Simulation summary

Q: What does PET-OMat-S (machine-learned potential) give for the (100) surface of Mg4PdZn (C2/m) (5.0 Å film)?
A: The surface energy is 0.6 J/m^2.

Q: What does PET-OMat-S+D3(BJ) (machine-learned potential) give for Hf3S5Se (Cm)?
A: The Voigt–Reuss–Hill shear modulus is 26.25 GPa and the Hill-averaged Young's modulus is 64.07 GPa.